Computed values

| Formula | Space group | Case | Functional | Remark | Result |
|---|---|---|---|---|---|
| SrCuP | P-6m2 | - | optB88-vdW | - | density of states N(E) averaged over approximately EF ± 0.4 eV 0.247 states/eV per atom |
| orthorhombic AlPtRuMo5 | Pmm2 | H_i^0 defect, supercell size: 32 atoms | r2SCAN+D3(BJ)-ATM | - | density of states N(E) averaged over approximately EF ± 0.4 eV 0.574 states/eV per atom |
| La3Ru2Sn7 | P2/m | - | rMS-RPBEl | - | density of states N(E) averaged over approximately EF ± 0.4 eV 0.607 states/eV per atom |
| tetragonal NiCo8B2Si4 | I-42m | - | HSEsol | - | density of states N(E) averaged over approximately EF ± 0.4 eV 0.433 states/eV per atom |
| Ba2SrIn | P4mm | Ca substituting for Ba (12-fold site), 1 in 16 | HISS | - | density of states N(E) averaged over approximately EF ± 0.4 eV 0.956 states/eV per atom |
| Ge6Si5C | Pm | Al substituting for Si (site 2 of 5), 1 in 10 | GFN1-xTB (tight binding) | - | density of states N(E) averaged over approximately EF ± 0.4 eV 0.201 states/eV per atom |
| tetragonal Al2NiCoIr2Zr2 | P-4m2 | Cu_Ni defect, 1/4 substitution | PBEsol | - | density of states N(E) averaged over approximately EF ± 0.4 eV 0.551 states/eV per atom; spin polarization near the Fermi level 12.93 %; largest on-site spin moment 1.076 Bohr magnetons |
| trigonal Co7Rh5 | P3m1 | Ag_Rh defect (site 4 of 5), with 6.67% silver | HISS | doubtful: the run may have ended in a false, metastable or unconverged electronic or spin state | density of states N(E) averaged over approximately EF ± 0.4 eV 0.371 states/eV per atom; spin polarization near the Fermi level -17.85 %; M_tot per cell 52.74 Bohr magnetons |
| rhombohedral ZnY8Te4Se3 | R-3m | Te_Y^0 defect (next to 3 Se and 3 Te), supercell size: 32 atoms | PBEsol | - | density of states N(E) averaged over approximately EF ± 0.4 eV 0.415 states/eV per atom |
| monoclinic PdTa2Se6 | C2/m | - | revTPSS | - | density of states N(E) averaged over approximately EF ± 0.4 eV 0.189 states/eV per atom |
| tetragonal GaCu2La2 | P4/mbm | In_Ga defect, 1/6 substitution | HSE06 | - | density of states N(E) averaged over approximately EF ± 0.4 eV 0.592 states/eV per atom |
| Sr5Au2Ga | Fmmm | - | LDA | - | density of states N(E) averaged over approximately EF ± 0.4 eV 0.810 states/eV per atom |
| Cr3Si-type NiV3 | - | Al_Ni defect, 1/8 substitution | r2SCAN | - | density of states N(E) averaged over approximately EF ± 0.4 eV 1.183 states/eV per atom |
| tetragonal SnNi4Sr2Sb3 | P-4m2 | Ni_Sb^0 defect (4-fold site), supercell size: 30 atoms | r2SCAN+rVV10 | - | density of states N(E) averaged over approximately EF ± 0.4 eV 0.648 states/eV per atom |
| tetragonal NiPtFe2N | P4/mmm | - | r2SCAN | - | density of states N(E) averaged over approximately EF ± 0.4 eV 0.584 states/eV per atom; spin polarization near the Fermi level -65.80 %; largest on-site spin moment 2.891 Bohr magnetons |
| tetragonal Ru4Zr5Hf | P4/mmm | Pt_Ru defect (site 1 of 2), with 12.5% platinum | r2SCAN | - | density of states N(E) averaged over approximately EF ± 0.4 eV 0.601 states/eV per atom |
| monoclinic PtRh2LaB | P2/m | Y_La defect, 1/6 substitution | PBEsol | - | density of states N(E) averaged over approximately EF ± 0.4 eV 0.221 states/eV per atom |
| tetragonal SnY2CaN | P4/mmm | Sn_i^0 defect, supercell size: 30 atoms | PBEsol | - | density of states N(E) averaged over approximately EF ± 0.4 eV 0.367 states/eV per atom |
| orthorhombic Pd3Sr2P3 | Immm | Y_Sr defect (next to 6 P and 8 Pd), 1/8 substitution | r2SCAN | - | density of states N(E) averaged over approximately EF ± 0.4 eV 0.298 states/eV per atom |
| orthorhombic Pd3PtMg2 | Cmmm | B_i^0 defect, supercell size: 36 atoms | PBEsol | - | density of states N(E) averaged over approximately EF ± 0.4 eV 0.445 states/eV per atom |
| tetragonal ZnAu4Sr2Ge3 | P-4m2 | V_Ge^0 defect (5-fold site), supercell size: 30 atoms | PBEsol | - | density of states N(E) averaged over approximately EF ± 0.4 eV 0.410 states/eV per atom |
| cubic Mo3Ti | Fm-3m | - | revTPSS | - | density of states N(E) averaged over approximately EF ± 0.4 eV 0.827 states/eV per atom |
| hexagonal Al2Pt3Ca | P6/mmm | Sc_Ca defect, with 16.7% scandium | HSE06 | - | density of states N(E) averaged over approximately EF ± 0.4 eV 0.250 states/eV per atom |
| Hf4Ti3C2N5 | R3m | P substituting for N (site 2 of 5), 20% P | MS0 | - | density of states N(E) averaged over approximately EF ± 0.4 eV 0.316 states/eV per atom |
| cubic Al7Ni | Fm-3m | V_Al^0 defect (next to 10 Al and 2 Ni), supercell size: 64 atoms | BEEF-vdW | doubtful | density of states N(E) averaged over approximately EF ± 0.4 eV 0.467 states/eV per atom |
| Ag3CuZn12 | P4/mmm | - | r2SCAN+rVV10 | - | density of states N(E) averaged over approximately EF ± 0.4 eV 0.253 states/eV per atom |
| cubic AlGaYLa | F-43m | Ge_Al defect, 1/16 substitution | HSE06 | - | density of states N(E) averaged over approximately EF ± 0.4 eV 0.339 states/eV per atom |
| hexagonal Al6Sr5 | P-6m2 | V_Sr^0 defect (16-fold site), supercell size: 33 atoms | r2SCAN | - | density of states N(E) averaged over approximately EF ± 0.4 eV 0.610 states/eV per atom |
| rhombohedral PbTi2N | R-3m | - | PBEsol | - | density of states N(E) averaged over approximately EF ± 0.4 eV 0.627 states/eV per atom |
| trigonal Al2Ti8C3N3 | P3m1 | Nb_Ti defect (site 4 of 8), with 4.17% niobium | r2SCAN | - | density of states N(E) averaged over approximately EF ± 0.4 eV 0.386 states/eV per atom |
| tetragonal Al3Cu2Ir | P4/mmm | Al_Cu^0 defect, supercell size: 24 atoms | r2SCAN+SOC | - | density of states N(E) averaged over approximately EF ± 0.4 eV 0.291 states/eV per atom |
| tetragonal Al8V4Sc | I4/mmm | Si_Al defect (10-fold site), 1/16 substitution | r2SCAN+SOC | - | density of states N(E) averaged over approximately EF ± 0.4 eV 0.577 states/eV per atom |